First-principles data

| Compound | Space group | Case | Theory | Surface energy per unit area [J/m²] |
|---|---|---|---|---|
| Sr<sub>2</sub>IrO<sub>4</sub> | I4<sub>1</sub>/acd | (001)-oriented surface, top layer O, then Sr | DFT-r2SCAN | 0.7 |
| orthorhombic PdSn | - | (101)-oriented surface, top layer Pd, then PdSn | DFT-r2SCAN | 1.1 |
| Te2O3F2 | P-1 | (01-1) surface, ending in O over TeF | r²SCAN+rVV10 | 0.4 |
| CeIr<sub>2</sub>Si | I4<sub>1</sub>/amd | (101)-oriented surface, top layer Ce, then Ir, Si, Ir and Ce | DFT-r2SCAN | 1.9 |